Calculated properties

## bare NiSi(010), in the setting Pnma, whose b is the shortest axis, surface Si atom (bonded to 4 Ni and Si, and to B of the adsorbate; 0.1 Å above the adsorbate-free surface's top heavy atom) beside reacted B2H6 (split into B2H5 (on Ni and Si) and H (on Si)), coverage 0.89 per nm²
r2SCAN+rVV10 results
remark: the thin slab distorts; the surface is metastable, as it has a lower form; other products may be lower
min. Si-Ni bond distance: 2.28 Å
Si-Ni bond length (max): 2.47 Å
d(Si–Si): 2.45 Å
r(Si_surf–B_ads): 1.98 Å